Calculated properties

Q: What does r²SCAN+U give for the Cs2CrH4F10(011) surface (#14) (terminated by HF (out of CsH2F), with HF2, CsH (out of CsH2F) and F beneath)?
A: The computed surface bandgap Eg is 1.13 eV.

Task: estimate the r²SCAN+rVV10 result for the rock-salt PbTe(210) surface (#225) (terminated by a half-occupied layer of PbTe, with PbTe beneath).
Answer: computed surface bandgap Eg 1.02 eV

Q: What does r²SCAN give for the Sm3MnAlS7(10-10) surface (#173) (terminated by a half-occupied layer of Mn, with 2 S beneath) (remark: 4f levels left out)?
A: The computed surface bandgap Eg is 1.76 eV.

Task: estimate the r²SCAN result for the CaCN2(100) surface (#62) (N-terminated, with C beneath).
Answer: computed surface bandgap Eg 4.31 eV